Calculated properties

Task: estimate the r2SCAN+rVV10 result for uranium dibismuthide (UBi$_2$) (space group P4/nmm).
Answer: mean energy of the filled bismuth 6p states measured from the Fermi level -2.34 eV

Task: estimate the DFT (r2SCAN) result for Pd$_2$AsO$_6$ (space group P4$_2$/mnm).
Answer: average volume per atom 10 Å3/atom

Q: What does r2SCAN+rVV10 give for K$_2$TlNpBr$_6$ (space group P2$_1$/c)?
A: The electron density-of-states effective mass is 15 m₀, the N$_C$ (300 K) is 1.5e+21 cm^-3, the spacing of the two lowest conduction bands in the spin channel of the CBM is 0.00 eV, the absolute energy difference between the majority- and minority-spin conduction band edges is 0.76 eV, the hole effective mass is 18 m₀ and the density-of-states mass m$_d$* for holes is 7.5 m₀.

Task: estimate the DFT (r2SCAN) result for CuZnP$_2$O$_7$ (space group P2$_1$/c).
Answer: electron effective mass along b 5.1 m₀ and m$_e$*[100] 24 m₀

Q: What does DFT (r2SCAN) give for ordered ScIn$_{0.5}$Al$_{0.5}$ (space group Cmmm)?
A: The E$_{form}$ is -0.5 eV/atom.

Q: What does DFT (r2SCAN) give for Zr5Sb3O (space group P63/mcm)?
A: The Zr–O nearest-neighbor distance is 2.41 Å, the Zr–Sb nearest-neighbor distance is 2.91 Å and the Zr–Zr nearest-neighbor distance is 2.91 Å.

Q: What does DFT (r2SCAN) give for NiSi$_{64}$ (space group R$\bar{3}$m)?
A: The average Ni Bader charge is -0.28 e and the average Si Bader charge is 0.00 e.

Q: What does DFT (r2SCAN) give for LiCuThSe$_3$ (space group Cmcm)?
A: The unsigned quadrupole coupling constant (QCC) of Cu is 1.89 MHz, the max. NQR freq. (Cu) is 0.985 MHz, the V$_{zz}$ at the Th nucleus is 11.1 ×10²¹ V/m², the asymmetry parameter of the electric field gradient at Th is 0.69, the unsigned quadrupole coupling constant (QCC) of Th is 837 MHz and the max. NQR freq. (Th) is 233 MHz.

Task: estimate the DFT (r2SCAN) result for MgPd$_6$Ga$_5$ (space group Cmmm).
Answer: average QTAIM atomic volume of Mg 5.3 Å3, average QTAIM atomic volume of Pd 18.0 Å3 and average QTAIM atomic volume of Ga 12.6 Å3

Task: estimate the DFT (r2SCAN) result for ScMnCoP$_2$ (space group I$\bar{4}$m2).
Answer: DOS at E$_F$ 0.47 per eV per atom

Q: What does r2SCAN+rVV10 give for the 121Sb Mössbauer spectrum of K$_2$NaBiSb$_2$ (space group Ibam)?
A: The isomer shift (IS) at the Sb site relative to InSb is -0.20 mm/s, the antimony nuclear quadrupole coupling e²Qq is 11.17 mm/s, the V$_{zz}$ at the Sb nucleus is -25.5 ×10²¹ V/m² and the asymmetry parameter of the electric field gradient at Sb is 0.82.

Task: estimate the DFT (r2SCAN) result for Ta$_5$Cu (space group C2/m).
Answer: average Ta Bader charge 0.17 e and average Cu Bader charge -0.85 e